DFT results

Compound & Case & Functional & Remark & O 1s XPS binding energy shift (initial-state approximation) referenced to the mean of all O sites in the defect-free film [eV] & Initial-state ΔBE(O 1s) vs. the same atom without the defect [eV] \\
\hline
amorphous-phase InGaZnO$_4$ & O atom (bonded to 2 In and 1 Ga; to 3 In and 1 Ga without the defect; 3.65 Å from the defect) at interstitial H (charge -1; as H on metal; nearest metals Ga at 1.8 Å, In at 1.9 Å, Ga at 2.7 Å, Zn at 3.0 Å and In at 3.1 Å) & r2SCAN & not checked against measurements; a learned potential made the glass; usually not the lowest form at this charge; without the cell's charged background, about 0.2 eV higher per unit of positive charge; with the core hole its sign may differ & -0.26 & -0.31 \\